Calculated properties

We ran MACE-MPA-0 (machine-learned potential) on GaIn$_{2}$AsSb$_{2}$ (P3m1) and found that its elastic constant C44 is 17.32 GPa, its Poisson's ratio (Hill average) is 0.308 and its Vickers hardness (empirical estimate) is 3.068 GPa. When a slab cut parallel to the (110) plane of BAs (thickness ≈ 14 Å) is calculated with DFT-r2SCAN, the electron affinity is 4.72 eV. We ran PET-OMAD-S (machine-learned potential) on a neutral N vacancy defect in HfTiCN (P4/mmm) (32-site supercell, all Δμ = 0 relative to the elemental phases) and found that its formation energy is 3.37 eV. When a C dopant on a N site in delta′-Ti$_{2}$N (I4$_{1}$/amd) (1 of 10 replaced) is calculated with DFT-r2SCAN, the substitution energy is 2.00 eV. When a (11$\bar{2}$0)-oriented surface of WSiC$_{2}$ (R3m) (9.3 Å thick) is calculated with DFT-r2SCAN (remark: doubtful: it includes the strain energy of another functional's geometry), the surface energy is 2.06 J/m². We ran DFT-PBE on Si$_{2}$CGe (Pmn2$_{1}$) and found that its lattice constant a is 3.341 Å, its lattice constant b is 6.399 Å, its lattice constant c is 5.622 Å, its density is 3.890 g/cm³, its mean distance to the nearest neighbour is 2.038 Å and its shortest distance between two atoms is 1.925 Å. We ran GFN1-xTB (tight binding) on a Bi dopant on a Ge site (site 2 of 7) in Ge$_{7}$C (P3m1) (dopant: Bi, 3.57%) and found that its density of states within about 0.4 eV of the Fermi level is 0.159 states/eV per atom. When sodium lanthanum zinc phosphide (NaLaZn$_{4}$P$_{4}$) (P2/m) is calculated with HSE06@PBE, the theoretical band gap is 1.04 eV. When Ta2NbCr3N6 (P31m) is calculated with SCAN, the density of states within about 0.4 eV of the Fermi level is 0.438 states/eV per atom, the spin polarisation near the Fermi level is 2.68 % and the largest spin moment on one atom is 2.197 μB. We ran DFT-PBEsol on B31 NiSi and found that its density of states within about 0.2 eV of the Fermi level is 0.262 states/eV per atom. When a sheet of GaN is calculated with vdW-DF-cx, the electron affinity is 3.03 eV. We ran GFN1-xTB (tight binding) on ordered In$_{0.5}$Ga$_{0.25}$Al$_{0.25}$P (Pmm2) and found that its bulk modulus is 72 GPa.